First-principles data

Task: estimate the r²SCAN with independent particles and HSE06's gap, at 589 nm result for Ba2CaB2N4 in #166 (gap: HSE06, wavelength: 589, thickness: 500).
Answer: n at 589 nm (for ħω < direct Eg) 2.12 and Δn at 589 nm (for hν < direct Eg) 0.043

Task: estimate the r²SCAN+rVV10 result for Cs2WO(O2)F4 in #2.
Answer: magnetization M 0.0 μB per atom